Computed values

monoclinic Ga6TiW [C2/m], (010) surface, 5.7 Å slab; PBE; work function 4.31 eV
monoclinic Ge3SSeTe [Cm]; PBEsol; lattice constant a 7.043 Å; lattice constant b 3.959 Å; lattice constant c 9.613 Å
ZrSnS4 [P2/m], sheet, 4 layers; optB86b-vdW; ionization energy 6.60 eV
monoclinic Ge5Pb2Si3 [C2]; PET-OMat-S (machine-learned potential); energy of formation 0.16 eV/atom
monoclinic Al3As4In [Cm], (010) surface, 10.2 Å slab; LDA; electron affinity 4.52 eV
monoclinic CdMg2O4Zn [Cm], V_Mg^{×} (site 2 of 2), relative to the pure elements, supercell of 32 atoms; r2SCAN; defect formation energy 8.50 eV
Mg2Si [Fm-3m], (110) surface, 4.5 Å film; PBEsol (remark: doubtful: it includes the strain energy of another functional's geometry); surface energy 0.81 J/m2
NiAl5 [P2/m], (001) surface, 6.5 Å film; r2SCAN (remark: doubtful); density of states within about 0.2 eV of the Fermi level 0.456 states/eV per atom
trigonal Ge7Si4Sn [P3m1]; PBEsol; calculated gap between filled and empty levels 0.000 eV
ScInSe3 [P3m1]; PBE+D3(BJ); hole mass (harmonic mean over directions) 0.401 m_e; shear modulus (Hill average) 16.92 GPa; Young's modulus (Hill average) 44.04 GPa; elastic constant C11 78.32 GPa; elastic constant C12 28.64 GPa
orthorhombic CrO4Ta [Cmmm]; AM05; density of states within about 0.2 eV of the Fermi level 0.141 states/eV per atom; spin polarisation near the Fermi level 98.13 %; largest spin moment on one atom 2.332 μB
trigonal MgS [P3m1], V_Mg^{×} (site 3 of 8), 64-site supercell, μ_Mg at the Mg-rich limit; r2SCAN; defect formation energy 6.37 eV
K2Zn6O7 [P42/mnm], (100) surface, 10.8 Å film; r2SCAN; mean distance to the nearest neighbour 2.015 Å; distance between the film's outermost nuclei 9.389 Å; shortest distance between two atoms 1.863 Å
Zn3In2S6 [P3m1], neutral Zn vacancy (site 3 of 3), 33-atom cell; r²SCAN+D3(BJ); mean outward shift of the defect site's first shell of neighbours -0.076 Å; largest shift of a host atom 0.264 Å
rhombohedral Te2Ti [R3m]; LDA (remark: doubtful); density of states within about 0.2 eV of the Fermi level 0.600 states/eV per atom
monoclinic BaN2 [C2/c]; PET-MAD-S 1.6 (machine-learned potential); energy of formation -0.72 eV/atom; vs expt.: formation enthalpy = -41 kcal/mol (298 K)
cubic AlP; PBE; Poisson's ratio (Hill average) 0.262; longitudinal speed of sound in a polycrystal 7.945 km/s; transverse speed of sound in a polycrystal 4.512 km/s; elastic Debye temperature 542.0 K; vs expt.: Debye temperature = 687 K (300 K)
orthorhombic GeO8SiSn2 [Imm2]; MACE-MPA-0 (machine-learned potential); volume 10.7 Å³/atom
orthorhombic NiSi2Ti [Pmn21], (100) surface, 5.7 Å slab; PBE; work function 4.42 eV
trigonal AlGa3N4 [P3m1], (11-20) surface, 6.3 Å slab; PET-OMat-S (machine-learned potential); surface energy 1.78 J/m2
rhombohedral Al3AsInSb3 [R3m]; r2SCAN; energy of formation -0.29 eV/atom
orthorhombic HfN3NbZr [Imm2]; PBEsol; lattice constant a 3.166 Å; lattice constant b 4.460 Å; lattice constant c 9.535 Å; density 9.981 g/cm³; mean distance to the nearest neighbour 2.215 Å; shortest distance between two atoms 2.191 Å
orthorhombic MoO4W [Cmmm], (100) surface, 10.5 Å slab; PW91; work function 5.03 eV
A15 IrTi3, Fe_Ir, 1-in-8 replacement; PBE; substitution energy 2.18 eV
cubic Al2LiRh [Fm-3m], Ge_Al, 1-in-16 replacement; vdW-DF-cx; density of states within about 0.4 eV of the Fermi level 0.360 states/eV per atom
GaAlO3 [Cc], (010) surface, 8.4 Å film; HSE06@PBE; ionization energy 8.46 eV
LiAlO2 [P41212]; HSE06@PBE; calculated band gap 6.29 eV
monoclinic GeO4Si [C2], V_O^{×} (site 3 of 5), 36-atom simulation cell; PBE; calculated widest gap near the Fermi level 4.177 eV; calculated gap between filled and empty levels 4.177 eV
Sn3Ge2SiN8 [Pm], S substituting for N (site 1 of 8), 6.25% S; PBE+D3 (remark: doubtful: the cell isn't fully relaxed); net spin moment of the cell 0.001 μB; largest spin moment on one atom 0.000 μB
monoclinic GaLuO3 [Cm]; PBEsol; lattice constant a 12.39 Å; lattice constant b 3.165 Å; lattice constant c 6.595 Å; density 7.872 g/cm³; mean distance to the nearest neighbour 1.974 Å; β of the conventional cell 107.3 °; vs expt.: GaLuO3 (phase not stated): density = 8.8 g/cm³
MoTe2 [P21/m]; r²SCAN+rVV10; density of states within about 0.4 eV of the Fermi level 0.324 states/eV per atom
trigonal Al2Ga3InSb6 [P31m]; MACE-MPA-0 (machine-learned potential); bulk modulus 49 GPa